DFT results

Compound & System & Method & Remark & log10 of the prefactor of the reaction from the adsorbed state in s⁻¹ at 250 °C & lg(k/s⁻¹) for the reaction starting from the adsorbed state, 250 °C \\
\hline
a-SiO$_{2}$ with a surface OH coverage of 4.1 per nm² & reaction [C2H3O2]* + CoCp2 → C5H5* + [C2H3O2]Co(C5H5) (CoCp2 = bis(cyclopentadienyl)cobalt) at a full inhibitor layer of acetic acid (bound by AcOH + OH* → C2H3O2* + H2O; 3.4 per nm²), 1.45 nm² cell, gas at 10 Pa & transition-state theory on r2SCAN+rVV10 & not checked against measurements; a higher saddle may lie on the way; from a constrained structure, not a true saddle; one patch of a glass that a learned potential made; the slab has a lower form; with estimated vibrations & 10.9 & -3.6 \\
bare Ru(0001) & reaction Ru(C6H6)(chd) → Ru(chd)* + C6H6* (Ru(C6H6)(chd) = (benzene)(1,3-cyclohexadiene)ruthenium) at a full inhibitor layer of acetic acid (bound by AcOH → C2H3O2* + ½ H2; 7.6 per nm²), less one molecule per cell,, 1.57 nm² cell, gas at 10 Pa & transition-state theory on r2SCAN+rVV10 & not checked against measurements; a structure isn't fully relaxed; a surface atom is drawn up, over an unknown barrier; from a constrained structure, not a true saddle; its electronic state is in doubt; with estimated vibrations & 11.9 & -54.3 \\